DFT results

We ran DFT-PBEsol on the band of the O-H stretch of hydrogen-bonded OH bonded to Si (one mode per cell) at the reacting site after the step O-MoCl4* + H2O → O-MoCl3(OH)* + HCl (earlier: MoCl5 binds at O-H and loses Cl as HCl) on Q³ α-cristobalite SiO$_{2}$(101) surface (4.9 SiOH nm⁻²) (simulation cell of 1.6 nm²) (remark: the product may have lower forms) and found that its avg. bond length (stretching bonds) is 0.988 Å. We ran r2SCAN + Boltzmann transport with a constant mean free path on MgLu$_{2}$Ge$_{2}$ (P4/mbm) (r2SCAN lattice parameters and atomic positions) (remark: this method missed its lab check; the bands' parts of the mean Hall coefficient nearly cancel, so unequal scattering could change even its sign) and found that its weak-field ordinary Hall coefficient at 295 K with the magnetic field along the a axis is -2.36 ×10⁻¹⁰ m³/C, its low-field ordinary Hall coefficient R$_{H}$ at 295 K for B ∥ c is 15.2 ×10⁻¹⁰ m³/C and its direction-averaged ordinary low-field Hall coefficient R$_{H}$ at 295 K (negative for electrons) is 3.50 ×10⁻¹⁰ m³/C. We ran DFT-r2SCAN on an O atom (bonded to 4 In; 3.62 Å from the defect) at interstitial H (charge +1; as a hydroxyl; nearest metals In at 2.7 Å, In at 2.7 Å, In at 2.8 Å, In at 3.1 Å and In at 3.3 Å) in amorphous In$_{2}$O$_{3}$ (remark: not checked against measurements; a learned potential made the glass; includes a lasting rearrangement of the glass; without the cell's charged background, about 0.2 eV higher per unit of positive charge; with the core hole its sign may differ) and found that its initial-state ΔBE(O 1s) vs. the O mean in the defect-free film is -0.07 eV and its initial-state ΔBE(O 1s) vs. the same atom without the defect is -0.01 eV. We ran HISS on O-vacancy defect near the interface of an amorphous Al$_{2}$O$_{3}$ film on amorphous SiO$_{2}$ (layer: amorphous SiO$_{2}$, distance from interface 2: 0.1 Å, bonded atoms: 1 Al + 1 Si, Fermi level: VBM of a-Al$_{2}$O$_{3}$, reference: O$_{2}$ molecules) (remark: one site in one model; a nearby site is lower; a lower state of another sort isn't counted; includes a wider rearrangement of the stack; not converged with the cell's size; not checked against measurements) and found that its E$_{form}$(q = +2) is 1.03 eV. When a Ga atom (bonded to 5 O; to 6 O without the defect; 2.45 Å from the defect) at an O vacancy holding two H (charge +2; as one H on metal and a hydroxyl; the missing O was bonded to 1 In, 1 Ga and 2 Zn; nearest metals In at 1.8 Å, Zn at 2.0 Å, Zn at 2.2 Å, Ga at 2.4 Å and Zn at 3.6 Å) in amorphous In-Ga-Zn oxide (In:Ga:Zn = 2:1:1) is calculated with DFT-r2SCAN (remark: not checked against measurements; a learned potential made the glass; without the cell's charged background, about 0.2 eV higher per unit of positive charge; with the core hole its sign may differ), the initial-state ΔBE(Ga 1s) vs. the Ga mean in the defect-free film is 0.51 eV and the initial-state ΔBE(Ga 1s) vs. the same atom without the defect is 0.45 eV. We ran r2SCAN+rVV10 on Mg-doped wurtzite ZnO with Mg on 66.7% of cation sites ((0001) layer biaxially strained by -2%, one Mg$_{32}$Zn$_{16}$O$_{48}$ quasirandom cell, no configurational averaging) and found that its Q$_{Bader}$(Mg), mean is 1.73 e, its Q$_{Bader}$(Zn), mean is 1.26 e and its Q$_{Bader}$(O), mean is -1.57 e. When the reaction Zn(C2H5)2* + MoF6* → Zn(C2H5)2F* + MoF5* on Mo(110) is calculated with harmonic transition-state theory on r2SCAN+rVV10//rev-vdW-DF2 (remark: the same calculation in rev-vdW-DF2 missed its lab check on barriers; a bond is so stretched that an adsorbate may be little more than its pieces; the path may rise further; only an estimate, as no saddle converged; further bonds break past the saddle), the log10 of the backward rate constant in site⁻¹ s⁻¹ at 300 °C and unit coverages is -2.2. When a nearest-neighbor Mg$_{Ga}$–v$_{O}$ pair in beta-gallium oxide (C2/m) (charge 0, spin 1/2, on the O site with 3 Ga at a mean 1.91 Å and the Ga site with 6 O at a mean 2.00 Å, about C1 symmetry, nucleus: Ga with 3 O at 1.84 to 1.87 Å, with the most spin) is calculated with DFT-HSE06 (remark: this charge is never the stable one; the isotropic part lacks core polarization), the smallest-magnitude principal value of the ⁶⁹Ga hyperfine tensor is 2333 MHz, the intermediate-magnitude principal value of the ⁶⁹Ga hyperfine tensor is 2333 MHz and the ⁶⁹Ga A-tensor eigenvalue of largest magnitude is 2572 MHz.